DFT results

PBEsol, for its lowest face run on tetragonal In₄Tl₂AuCs₂ (I4/mmm, #139) finished: surface formation energy per unit area = 0.07 J/m^2, work function Φ = 1.73 eV
the study of adsorption in HSE06 (starting from r2SCAN's structures) run on monoclinic PdPrCsO₃(001) surface (C2/m, #12) finished: CO adsorption energy (HSE06) = -0.14 eV
r²SCAN run on TaIrB (Pnma), (101) surface finished: specific surface energy = 2.94 J/m^2
r²SCAN run on Ta9W6TlIn2 (Cmcm) finished: density = 15.51 g/cm³, E_hull (compound itself excluded from the hull) = 29 meV/atom, cohesive energy of the solid = 7.06 eV atom⁻¹, DOS at the Fermi level = 0.76 per eV per atom
r²SCAN run on rhombohedral Ti₁₃Lu₃C₈ (R-3m, #166) finished: modulus of rigidity (G) = 73 GPa, modulus of elasticity = 183 GPa
r²SCAN run on hexagonal Cu₂Ni₃Sc(11-20) surface (P6₃mc, #186), treated as non-magnetic finished: specific surface energy = 2.02 J/m^2
the study of a defect (r2SCAN+rVV10, against HSE06's band edges) run on trigonal Zn₃BaS₄ (P3₁21, #152), P_S finished: defect formation energy E_f (E_F at midgap, most favorable chemical potentials) = 0.98 eV
r²SCAN run on Hf6IrGa2 (P-62m) finished: mean atomic volume = 19.8 Å^3/atom
RPBE run on orthorhombic FeMoSi(210) surface (Pnma, #62) (remark: relaxed again to a b axis 9% longer than its try's) finished: RPBE adsorption energy of N = -1.16 eV
r²SCAN run on cubic BePd₂Ti(331) surface (Fm-3m, #225) finished: specific surface energy = 1.76 J/m^2
HSE run on tetragonal AlMg₂LiF₈ (P-42₁m, #113) finished: computed band-gap energy = 8.74 eV
r2SCAN+rVV10 run on triclinic Be₆Mg₂Te₃Se₅ (P1, #1) finished: mean atomic volume = 21.1 Å^3/atom
r²SCAN run on tetragonal Co₂LaB₂(001) surface (I4/mmm, #139), different cut, spin-unpolarized finished: specific surface energy = 1.74 J/m^2
r2SCAN+rVV10 run on monoclinic Cu₄Bi₄O₄S₅ (P2/m, #10) finished: magnetic moment per atom = 0.00 μ_B/atom
r2SCANh run on In2Ga13RhO24 (P-1) finished: formation energy per atom = -2.00 eV atom⁻¹
HSE06 with spin-orbit coupling run on Zn3BePoTe3 (R3m) finished: computed band-gap energy = 1.01 eV